Computed values

r2SCAN+D3(BJ) predicts that In15FeSe16 in P3m1, trigonal has a maximum site-projected spin moment of 3.658 μB. HSE06 predicts that CaCo4As2 in P42/mnm, tetragonal (remark: doubtful: the cells may be in different spin or electronic states, so their differences needn't come from the stated change) has a maximum site-projected spin moment of 1.903 μB. HSE06 gives MnCo2InN in P2/m, monoclinic (remark: not the ground state) a maximum site-projected spin moment of 3.456 μB. MS-PBEl predicts that Ni2InTaO6 in R3 has a maximum site-projected spin moment of 1.614 μB. HLE17 predicts that HoH2O2Cl in P21/m, monoclinic has a maximum site-projected spin moment of 3.719 μB. mBEEF predicts that Ti4MnSe8 in R-3m has a maximum site-projected spin moment of 4.392 μB. HSE06+D3(BJ) predicts that VSnS2Se2 in Cm, monoclinic has a maximum site-projected spin moment of 1.311 μB. PBEsol predicts that a neutral vacancy on the Fr sublattice in Fr2NaTlF6 in Fm-3m, cubic (supercell size: 40 atoms) (remark: doubtful: the cell's symmetry or starting geometry may have kept it from a lower structure) has a maximum site-projected spin moment of 0.040 μB. HISS gives a W dopant on a Sn site in α-PbO2-type tin dioxide (1 of 8 replaced) (remark: doubtful: differences from other cells or methods may come from unequal k-meshes, smearings or other settings) a maximum site-projected spin moment of 1.136 μB. r2SCAN+rVV10 gives Cd26FeS27 in Fm-3m, cubic (remark: doubtful: the moment doesn't fit the electron count, so bands are partly filled on this k-mesh) a maximum site-projected spin moment of 3.854 μB. PBEsol gives a Na dopant on a Ge site in stannite Cu2HgGeS4 (1 of 4 replaced) a maximum site-projected spin moment of 0.054 μB. PBEsol predicts that the (100) surface of HoPd2Si2 in I4/mmm (4.1 Å film) has a maximum site-projected spin moment of 3.411 μB. r2SCAN+rVV10 predicts that a (010)-oriented surface of Co2V2O7 (cobalt pyrovanadate) in C2/m, monoclinic (thickness t = 8.5 Å) has a maximum site-projected spin moment of 2.609 μB. PBEsol+U gives TlMnAlF6 in P312, trigonal a maximum site-projected spin moment of 4.692 μB. PBE0 gives a neutral vacancy on the Fr sublattice (6-fold site) in Fr4IrO4 in C2/m, monoclinic (supercell size: 36 atoms) (remark: not the ground state) a maximum site-projected spin moment of 1.648 μB. r²SCAN predicts that a (10-10)-oriented surface of TaCrAlC in P63mc, hexagonal (thickness t = 5.1 Å) (remark: doubtful: differences from other cells or methods may come from unequal k-meshes, smearings or other settings) has a maximum site-projected spin moment of 2.595 μB. r²SCAN gives a (10-10)-oriented surface of CsMnBr3 (cesium manganese bromide) in P63/mmc, hexagonal (thickness t = 6.5 Å) (remark: not the ground state) a maximum site-projected spin moment of 4.593 μB. HSE06 gives the (100) surface of RbCrCl3 in C2/c (12.0 Å film) (remark: not the ground state) a maximum site-projected spin moment of 3.610 μB. HISS gives a (100)-oriented surface of Na2SrCoO4 in I-4, tetragonal (thickness t = 14.2 Å) a maximum site-projected spin moment of 2.337 μB. r²SCAN predicts that a Ru dopant on a Si site in ZrSiO4 (zirconium silicate) in I41/amd, tetragonal (1 of 8 replaced) (remark: doubtful) has a maximum site-projected spin moment of 1.057 μB. BLYP+U predicts that HgCoC4N4Se4 in I-4, tetragonal has a maximum site-projected spin moment of 2.724 μB. HSE06 gives Sr2MnO3Cl in P4/nmm, tetragonal a maximum site-projected spin moment of 3.432 μB. HISS predicts that BaNbRhO6 in P312, trigonal has a maximum site-projected spin moment of 1.214 μB. HSEsol predicts that DyNbO4 in C2/c has a maximum site-projected spin moment of 4.940 μB. r²SCAN gives Ruddlesden–Popper Ca3Mn2O7 in Cmc21, orthorhombic (remark: not the ground state) a maximum site-projected spin moment of 2.584 μB. HSE06 predicts that a (100)-oriented surface of FeCoPtNi in I-4m2, tetragonal (thickness t = 7.3 Å) has a maximum site-projected spin moment of 3.469 μB. LDA predicts that TiNbFe4 in F-43m, cubic (remark: doubtful: the result may owe much to the strain of another method's geometry) has a maximum site-projected spin moment of 1.398 μB. HSE12s gives CrTi2ZrN4 in P4/mmm, tetragonal a maximum site-projected spin moment of 2.936 μB. LDA predicts that copper molybdate-III (remark: not the ground state; doubtful: the run may have ended in a false, metastable or unconverged electronic or spin state) has a maximum site-projected spin moment of 0.000 μB. HISS gives a (001)-oriented surface of MnSbSe2Br in Pnma, orthorhombic (thickness t = 12.7 Å) (remark: not the ground state) a maximum site-projected spin moment of 4.674 μB. PBEsol predicts that a (11-20)-oriented surface of MnCoGe in P63/mmc, hexagonal (thickness t = 4.0 Å) has a maximum site-projected spin moment of 2.533 μB. HSE06 gives YMoO4 in I41/amd, tetragonal a maximum site-projected spin moment of 0.522 μB.